{"compound": "beta-niobium hemicarbide", "system": "single bismuth impurity atom", "method": "DFT (r2SCAN)", "bismuth heat of solution [eV]": 4.56, "enthalpy of dissolution per Bi atom at saturation [eV]": 4.56, "change in crystal volume on incorporating a single bismuth impurity [Å^3]": 6.6}
{"compound": "monoclinic Zr₂Mo₂C₃", "space_group": "C2/m, No. 12", "system": "single bismuth impurity atom", "method": "DFT-PBEsol", "bismuth heat of solution [eV]": 4.83, "enthalpy of dissolution per Bi atom at saturation [eV]": 4.83, "change in crystal volume on incorporating a single bismuth impurity [Å^3]": 6.6}